formula & method & remark & activation barrier from the adsorbed reactant [eV] \\
\hline
CH$_{2}$C(CH$_{2}$)NC(CH$_{2}$)N* → CH$_{2}$C(CH$_{2}$)N* + CH$_{2}$CN* step on the Ni-terminated (100) facet of δ-Ni$_{2}$Si, indexed with b < a < c & optB88-vdW//rev-vdW-DF2 & the same calculation in rev-vdW-DF2 missed its lab check & 1.05 \\